Computed values

NbP2Se8 in No. 118 / r2SCAN+rVV10 shifted to the HSE06 gap / long-wavelength refractive index: 2.68 / electronic dielectric constant: 7.20 / index of refraction n for 589 nm light: 3.03 / birefringence in the long-wavelength limit: 0.268 / birefringence Δn at 589 nm: 0.407 / direct absorption onset at α = 1 μm⁻¹: 1.84 eV